1. α-cristobalite SiO2(101) with 4.9 single silanols per nm², reaction O-SiH2(NHtBu)* + MeOH → O-SiH2(OMe)* + tBuNH2 (co-reactant's ligand exchange; following O-H* + SiH2(NHtBu)2 → O-SiH2(NHtBu)* + tBuNH2; the grafted Si is bonded to one O of the surface), 1.63 nm² cell: HSE06-D3(BJ)//r2SCAN+rVV10 (remark: not checked against measurements) reactant adsorption energy (negative if bound) -0.84 eV, energy of the separated products relative to the separated reactants -0.06 eV, energy of reaction ΔEr at the most favourable site studied (reactants and products both separated) -0.19 eV